First-principles data

When ZnAuPdSc [F-43m] is calculated with DFT-r2SCAN, the formation energy is -0.72 eV atom⁻¹. When AuCaBaAs [F-43m] is calculated with r2SCAN+D3(BJ), the calculated Eg (direct) is 1.071 eV. When K2RbNaOI2 [I4mm] is calculated with DFT-PBEsol, the B0 is 15 GPa. When SnBa2Te3 [P-3m1] is calculated with DFT-PBEsol (remark: without LO-TO splitting), the ω_max(Γ) is 126 cm-1.